Task: estimate the DFT (PBE) result for a Si dopant on a Sb site (SiSb) (5-fold site) in a sheet of S1 Sb2 Te2 (1 in 12).
Answer: E_vac − E_F 4.86 eV

Task: estimate the rSCAN result for the (110) surface of CsCl-type BeCo (10.9 Å film).
Answer: E_vac − E_F 4.95 eV

Q: What does RPBE give for the (10-10) surface of WN (space group P63mc) (10.0 Å film)?
A: The E_vac − E_F is 4.66 eV.
As measured, WN (phase not stated) has a work function of 5 eV.

Task: estimate the DFT (PBEsol) result for the (10-10) surface of HfTi2N3 (space group P-3m1) (5.3 Å film).
Answer: E_vac − E_F 4.13 eV

Task: estimate the DFT (PBEsol) result for the (100) surface of Ge2 Ir1 Pt1 (space group Pmn2_1) (5.5 Å film).
Answer: E_vac − E_F 4.78 eV

Task: estimate the DFT (PBE) result for the (101) surface of fct FePt (8.7 Å film).
Answer: E_vac − E_F 4.91 eV

Q: What does DFT (LDA) give for a two-dimensional crystal of Nb1 S4 W1 (space group Pm) (2 layers)?
A: The E_vac − E_F is 6.26 eV.

Task: estimate the DFT (PBE) result for the (0001) surface of Fe2 O3 (space group R-3c) (8.9 Å film).
Answer: E_vac − E_F 3.96 eV
When the (0001) surface of Fe2 O3 (R-3c) is measured, the work function is 4.5 eV (α, single crystal, (0001) face, ion-bombarded surface).

Task: estimate the DFT (PBE) result for the (100) surface of Co2 Si2 Ta1 Ti1 (space group Pmn2_1) (5.5 Å film).
Answer: E_vac − E_F 4.53 eV

Task: estimate the rev-vdW-DF2 result for a two-dimensional crystal of Hf1 S2 Se2 Ti1 (space group Pm) (2 layers).
Answer: E_vac − E_F 5.55 eV

Task: estimate the DFT (PBE) result for the (110) surface of V2WTi (space group Fm-3m) (8.7 Å film).
Answer: E_vac − E_F 4.62 eV

Task: estimate the DFT (PBE) result for the (11-20) surface of C2 Ta1 Y1 (space group R-3m) (4.9 Å film).
Answer: E_vac − E_F 3.50 eV